Calculated properties

| Compound | Space group | System | Method | Remark | Result |
|---|---|---|---|---|---|
| cuprous chromite | Cmcm, No. 63 | neutral vacant Cu site (VCu), 32-atom simulation cell | vdW-DF2 | doubtful | total spin moment m_s of the cell 0.001 Bohr magnetons; maximum local spin moment 2.630 Bohr magnetons |
| In3Os | P42/mnm, No. 136 | - | AM05 | - | ΔH_f 0.03 eV atom⁻¹ |